Simulation summary

- PbAlAg2La [I4mm, no. 107], 1 + 1 superlattice: r2SCAN density 8.266 g/cm³, mean distance to the nearest neighbour 2.790 Å, lattice constant a 4.567 Å, lattice constant c 11.34 Å, mean distance from Al to its 5 nearest neighbours 2.612 Å, mean distance from Pb to its 5 nearest neighbours 2.840 Å
- Cr2Ga [I4/mmm]: r2SCAN density 7.847 g/cm³, mean distance to the nearest neighbour 2.447 Å, lattice constant a 2.951 Å, lattice constant c 8.443 Å, mean distance from Ga to its 14 nearest neighbours 2.710 Å
- GaAlCo2Ir2FeHf [P-4m2, no. 115], 1 + 1 superlattice: PBEsol density 12.78 g/cm³, mean distance to the nearest neighbour 2.564 Å, lattice constant a 4.261 Å, lattice constant c 5.964 Å, mean distance from Ga to its 12 nearest neighbours 2.699 Å, mean distance from Al to its 12 nearest neighbours 2.767 Å
- SnIn [P4/mmm, no. 123], 1 + 1 superlattice: PBEsol density 7.496 g/cm³, mean distance to the nearest neighbour 3.230 Å, lattice constant a 3.651 Å, lattice constant c 3.882 Å, mean distance from Sn to its 10 nearest neighbours 3.314 Å, mean distance from In to its 10 nearest neighbours 3.314 Å
- SnAlTi6 [P-6m2, no. 187], 1 + 1 superlattice: r2SCAN density 5.205 g/cm³, mean distance to the nearest neighbour 2.881 Å, lattice constant a 5.826 Å, lattice constant c 4.698 Å, mean distance from Al to its 12 nearest neighbours 2.894 Å, mean distance from Sn to its 12 nearest neighbours 2.902 Å
- ordered Hf0.5Zr0.5O2 [Pm, no. 6], 3 + 3 superlattice: HSE06 density 8.234 g/cm³, mean distance to the nearest neighbour 2.070 Å, lattice constant a 3.761 Å, lattice constant b 10.36 Å, lattice constant c 5.182 Å, β of the conventional cell 90.08 °
- PtPd2Yb [P4/mmm, no. 123]: r2SCAN density 14.74 g/cm³
- SnAg2Cu2Sc [P-4m2, no. 115], 2 + 2 superlattice: r2SCAN density 8.112 g/cm³, mean distance to the nearest neighbour 2.678 Å, lattice constant a 5.125 Å, lattice constant c 7.895 Å, mean distance from Cu to its 6 nearest neighbours 2.588 Å, mean distance from Ag to its 6 nearest neighbours 2.696 Å
- ordered Mo0.5W0.5Cr5 [Pmma, no. 51], 2 + 2 superlattice: r2SCAN density 9.163 g/cm³, mean distance to the nearest neighbour 2.442 Å, lattice constant a 12.22 Å, lattice constant b 2.894 Å, lattice constant c 8.193 Å, mean distance from Mo to its 8 nearest neighbours 2.528 Å
- Ir3Mn [P63/mmc, no. 194]: r2SCAN (remark: not the ground state) density 18.70 g/cm³, mean distance to the nearest neighbour 2.670 Å, lattice constant a 5.465 Å, lattice constant c 4.335 Å, mean distance from Mn to its 12 nearest neighbours 2.701 Å
- Rh3RuHf4 [Amm2, no. 38]: r2SCAN density 13.38 g/cm³, mean distance to the nearest neighbour 2.697 Å, lattice constant a 4.433 Å, lattice constant b 3.219 Å, mean distance from Hf to its 5 nearest neighbours 2.738 Å
- Ni2IrCoV2Si6 [Pc, no. 7], 2 + 2 superlattice: HSE06 density 6.540 g/cm³, mean distance to the nearest neighbour 2.328 Å, lattice constant a 6.748 Å, lattice constant b 7.670 Å, lattice constant c 6.635 Å, β of the conventional cell 109.1 °
- TaTi [P4/nmm], 2 + 2 superlattice: r2SCAN density 10.74 g/cm³, mean distance to the nearest neighbour 2.822 Å, lattice constant a 3.300 Å, lattice constant c 6.501 Å, mean distance from Ta to its 8 nearest neighbours 2.822 Å, mean distance from Ti to its 8 nearest neighbours 2.865 Å
- HgAuCsTeSe [Pmma, no. 51], 2 + 2 superlattice: HSE06 density 6.797 g/cm³, mean distance to the nearest neighbour 2.813 Å, lattice constant a 7.211 Å, lattice constant b 14.39 Å, lattice constant c 6.941 Å, mean distance from Te to its 3 nearest neighbours 2.773 Å
- GaNiAu2 [I4/mmm, no. 139]: PBEsol density 14.78 g/cm³, mean distance to the nearest neighbour 2.687 Å, lattice constant a 4.135 Å, lattice constant c 6.865 Å, mean distance from Au to its 12 nearest neighbours 2.766 Å
- Ni2Cu2Co [I4mm, no. 107]: PBEsol density 9.384 g/cm³, mean distance to the nearest neighbour 2.443 Å, lattice constant a 2.467 Å, lattice constant c 17.64 Å, mean distance from Cu to its 12 nearest neighbours 2.489 Å